Computed values

We ran rev-vdW-DF2//r²SCAN+rVV10 on the reaction PhCOOH → C7H5O2* + H* (by O-H scission, opening one of the surface's Si-O bonds; PhCOOH = benzoic acid) on methylated a-SiO₂ representing SiOCH, with surface densities of 2.8 nm⁻² for Si-CH₃ and 1.4 nm⁻² for OH (1.45 nm² cell) (remark: r2SCAN+rVV10 missed its lab check on barriers; one patch of a glass that a learned potential made; the slab may have a lower form) and found that its activation barrier (from the adsorbed state) is 1.60 eV and its transition-state energy (relative to the separated reactants) is 0.79 eV.
When an O atom (bonded to 4 Zn at 1.94 to 2.08 Å) in amorphous In-Zn-O with In:Zn = 1:3 (defect-free, quenched sample 3) is calculated with r2SCAN meta-GGA (remark: such values missed their lab check; a learned potential made the glass), the quadrupole coupling C_Q of ¹⁷O is 3.35 MHz and the field-gradient asymmetry η is 0.89.
We ran RPBE//rev-vdW-DF2 on CH₃C(N)CHO* dissociation to CH₃C(N)CO* + H* at the (111) surface of copper (remark: not checked against measurements) and found that its reaction energy (each species adsorbed separately) is 0.71 eV.
When Zr(NMe2)4 adsorbed on hydroxylated anatase TiO2(001), with 4.7 terminal OH per nm² (coverage 0.78 per nm², intact) is calculated with r²SCAN+rVV10 (remark: the real surface's reconstruction is left out; at best metastable, as a reacted form is lower in r2SCAN+rVV10), the deformation energy of the surface is 2.00 eV, the deformation energy of the adsorbate is 1.65 eV, the interaction energy of the deformed adsorbate and surface is -5.77 eV and the nonlocal dispersion term of the adsorption energy is -1.13 eV.
When SiF3 adsorbed on Si-terminated hexagonal MoSi2(10-11) is calculated with RPBE//rev-vdW-DF2 (remark: the same calculation in rev-vdW-DF2 missed its lab check), the formation energy (against HF(g), SiH4(g) and H2(g)) is -3.47 eV.
When the complex formed by a Li dopant on a Ga site and a Ca dopant on a Ga site in wurtzite GaN (charge -2, Cs symmetry, local vibrational mode: the 5th highest of 5 found about its light atoms, in a phonon gap) is calculated with r2SCAN meta-GGA (remark: its lab check passed, but had no case like this; the defect has a further local mode, which wasn't calculated; further local modes may be missing), the isotope shift of the harmonic wavenumber (⁶Li in place of ⁷Li at the defect's Li) is 11.4 cm-1.
When V_O near the a-Al₂O₃/a-InGa₃Zn₂O₈ interface (4.2 Å into the amorphous Al2O3 from interface 1, at a site bonded to 4 Al) is calculated with HISS (remark: one site in one model; a lower structure may be missing; the same calculation in HSE06 missed its lab check), the effective correlation energy U (charge +1) is -1.09 eV.
When gaseous HfI2 (name: hafnium diiodide) is calculated with ωB97X-D3(BJ), the Hirshfeld charge on the Hf atom is 0.32 e and the Hirshfeld charge on each I atom is -0.16 e.
When an In atom (with a share of the trapped electrons; neighbours O at 2.10, 2.30 and 2.34 Å; nearest metal In at 2.82 Å; 2.56 Å from the defect) at interstitial H (charge -1; as a hydroxyl; nearest metals In at 2.5 Å, In at 2.5 Å, In at 2.6 Å, Zn at 2.9 Å and Ga at 3.1 Å) in amorphous form of InGaZnO₄ is calculated with r2SCAN meta-GGA (remark: not checked against measurements; a learned potential made the glass; metals trap two of the electrons, and in HSE06 such forms are almost never as stable as charge +1; includes a lasting rearrangement of the glass; without the cell's charged background, about 0.2 eV higher per unit of positive charge; with the core hole its sign may differ), the initial-state In 1s binding-energy shift (relative to its element's mean in the defect-free film) is 0.58 eV and the initial-state In 1s binding-energy shift (relative to the same atom without the defect) is 0.69 eV.
We ran PBE0-D3(BJ)//ωB97X-D3(BJ) on the gas-phase ion-pair formation e⁻ + BCl(NMe2) → B(NMe2)⁺ + Cl⁻ + e⁻ (remark: not checked against measurements) and found that its thermochemical threshold energy at 0 K is 8.67 eV.
When a Si atom (in H2ISi; bonded to 2 H and I, and to O of the surface) of the adsorbed product of the step O-H* + SiH2I2 → O-SiH2I* + HI on hydroxylated α-Al2O3(0001), with 15.3 bridging OH per nm² (coverage 0.73 per nm²) is calculated with PBEsol ΔSCF on r²SCAN+rVV10 geometries (remark: not checked against measurements; the product may have lower forms), the core-level Si 2p3/2 binding-energy shift (relative to Si bonded to 2 H and 2 I in gaseous SiH2I2) is -2.20 eV.
When the C–vacancy pair in diamond cubic Si (charge -2, C1 but nearly Cs symmetry, local vibrational mode: the 2nd highest of 2) is calculated with r2SCAN meta-GGA (remark: the ground state's spin is unsure), the harmonic wavenumber is 778 cm-1, the harmonic wavenumber (64-site cell, one k-point) is 746 cm-1, the harmonic wavenumber (¹³C in place of ¹²C at the defect's C) is 754 cm-1 and the harmonic wavenumber (³⁰Si in place of ²⁸Si at a Si 1.87 Å from the defect's C) is 775 cm-1.